Computed values

compound, symmetry, system, method, remark, average DOS within approximately ±0.4 eV of the Fermi level [states/eV per atom]
CdI2-type IrTe2, -, "Bi substituting for Ir, 1 in 9", r2SCAN+rVV10, -, 0.425
BaAg2As2, No. 139, "neutral point defect V_Ba, 25-atom cell", r2SCAN+SOC, -, 0.233
CoNiTe2, No. 164, -, PBEsol, -, 0.816
WSiC2, P3m1, "Al substituting for Si (site 2 of 2), 1 in 8", PBE, -, 0.356
B2 MgY, No. 221, "point defect Ag_Y, 1 in 16", PBE, -, 1.036
W2B, I4/mcm, -, PBEsol, -, 0.548
NbSnS2, No. 194, "point defect P_S, 1 in 16", r²SCAN, doubtful, 0.365
Sr2Pd4As2SbP, P4mm, "neutral As-on-Pd antisite (next to 2 As and 2 P), 30-atom cell", PBE, -, 0.423